LAK on r2SCAN geometries run on amorphous In-Ga-Zn oxide (In:Ga:Zn = 2:3:1), O atom (bonded to 2 In and 1 Ga; 2.51 Å from the defect) at interstitial H (charge +1; as a hydroxyl; nearest metals Ga at 2.4 Å, Ga at 2.7 Å, Ga at 2.7 Å, Ga at 3.4 Å and In at 3.5 Å) (remark: such values missed their lab check; a learned potential made the glass) finished: ¹⁷O NMR quadrupolar coupling parameter C_Q = 5.98 MHz
r2SCAN with semicore states run on amorphous multicomponent oxide with In, Ga and Zn cations in a mole ratio of 2:1:3, O atom (bonded to 1 In, 1 Ga and 1 Zn at 1.82 to 2.19 Å), defect-free, quenched sample 4 (remark: such values missed their lab check; a learned potential made the glass; the sign means little, as η is near 1) finished: ¹⁷O NMR quadrupolar coupling parameter C_Q = -5.20 MHz
HSE06 on r2SCAN geometries run on amorphous InGaO_x (In/Ga = 3/1), O atom (bonded to 2 In and 2 Ga; 3.88 Å from the defect) at two interstitial H from a split H2 (charge 0; as one H on metal and a hydroxyl; the metals nearest to either H are In at 1.9 Å, In at 2.4 Å, Ga at 2.4 Å, In at 2.5 Å and In at 2.9 Å) (remark: such values missed their lab check; a learned potential made the glass) finished: ¹⁷O NMR quadrupolar coupling parameter C_Q = 2.60 MHz
LAK on r2SCAN geometries run on amorphous multicomponent oxide with In, Ga and Zn cations in a mole ratio of 4:1:1, O atom (bonded to 3 In and 1 Zn at 2.08 to 2.34 Å), defect-free, quenched sample 5 (remark: such values missed their lab check; a learned potential made the glass) finished: ¹⁷O NMR quadrupolar coupling parameter C_Q = -2.57 MHz